Simulation summary

Task: estimate the TASK result for C8H6Te2 (No. 14) (remark: doubtful).
Answer: m_h* (harmonic average over directions) 2.602 m_e

Task: estimate the DFT (PBEsol) result for InScBi (No. 129).
Answer: E_form -0.36 eV per atom

Task: estimate the DFT (r2SCAN) result for Bi6O8Te (No. 148) (remark: doubtful).
Answer: m_h* (harmonic average over directions) 1.342 m_e

Task: estimate the ωB97X result for Ag2SiS3 (No. 14) (under uniaxial strain of +1% in the [010] direction).
Answer: calculated band gap E_g 7.33 eV

Task: estimate the DFT (r2SCAN) result for double perovskite Sr2CoReO6 (remark: doubtful).
Answer: maximum site-projected spin moment 2.651 Bohr magnetons

Q: What does DFT (r2SCAN) give for In2AlGaSe4 (No. 1) ((010) biaxial strain, ε = -0.8%)?
A: The m_e* is 0.19 m_e.

Task: estimate the rMGGAC result for Ba2Pt4CuGe3 (No. 115).
Answer: N(E) within ~0.2 eV of E_F 0.553 states/eV per atom

Q: What does DFT-LDA give for NaHTe (No. 11) (remark: without LO-TO splitting)?
A: The ω_max(Γ) is 1932 cm^-1.

Q: What does hybrid DFT (HSE06) give for CaLuSi2 (Amm2) (remark: without LO-TO splitting)?
A: The ω_max(Γ) is 378 cm^-1.

Q: What does rev-vdW-DF2 give for MnGeO2 (No. 36) (+2% biaxial strain parallel to (010), zero out-of-plane strain)?
A: The magnetic moment is 0.00 μB per atom.

Q: What does hybrid DFT (HSE06) give for BaSr2ZnSb2O (I4mm) (remark: doubtful: it includes the strain energy of another functional's geometry)?
A: The E_form is -1.19 eV per atom.

Q: What does DFT (PBEsol) give for Ca8Te3SeH8 (No. 12)?
A: The mean atomic volume is 17.8 Å3/atom.

Q: What does revTPSS give for CsGaSe2 (No. 71) (P = 8 GPa)?
A: The median of the energy distribution of optical transitions is 5.880 eV.

Task: estimate the DFT (r2SCAN) result for PtPd5As (No. 123) ((001) biaxial strain, ε = -1.5%).
Answer: mean atomic volume 15.5 Å3/atom

Task: estimate the SevenNet-0 (machine-learned potential) result for Ba2Zr2S5 (No. 123).
Answer: lowest zone-centre optic mode frequency (negative when imaginary) 38.40 cm^-1

Q: What does PET-OMat-S (machine-learned potential) give for TaCo5Al4 (No. 123)?
A: The Hill shear modulus is 98.00 GPa, the VRH-averaged elastic modulus E is 249.5 GPa, the single-crystal elastic constant C11 is 282.5 GPa, the single-crystal elastic constant C12 is 129.5 GPa, the single-crystal elastic constant C13 is 136.7 GPa and the single-crystal elastic constant C33 is 277.1 GPa.

Q: What does DFT (PBEsol) give for HgWO4 (I41/a)?
A: The calculated band gap E_g is 1.84 eV.

Task: estimate the BEEF-vdW result for Al3Ni4 (No. 139).
Answer: E_form -0.42 eV per atom

Q: What does PET-MAD-S 1.6 (machine-learned potential) give for TaHf6 (No. 139)?
A: The mean atomic volume is 21.8 Å3/atom.

Task: estimate the PET-MAD-S 1.6 (machine-learned potential) result for NaSnAs (P63mc) (remark: without LO-TO splitting).
Answer: ω_max(Γ) 227 cm^-1

Task: estimate the DFT (PBEsol) result for ZrAuAl (No. 74) (at the lattice parameters of ZrCuAl).
Answer: mean nearest-neighbor separation 2.686 Å and Au-site bond length averaged over the 6 nearest neighbours 2.553 Å

Task: estimate the rVV10 result for Pd2TeSeO6 (No. 8).
Answer: m_e* 1.02 m_e

Task: estimate the DFT-LDA result for Hf3Pt (No. 223).
Answer: N(E) within ~0.2 eV of E_F 1.119 states/eV per atom

Q: What does DFT (r2SCAN) give for Pd7Pb (No. 225) (P = 6 GPa)?
A: The mean atomic volume is 15.3 Å3/atom.